DFT results

According to PBE+D3, GaIn3As4 in R3m has a calculated electronic gap between occupied and empty levels of 0.000 eV.
At the GFN1-xTB (tight binding) level, Ag substituting for Tl in Mo3TlSe3 in P63/m (1 in 4) shows a calculated electronic gap between occupied and empty levels of 0.000 eV.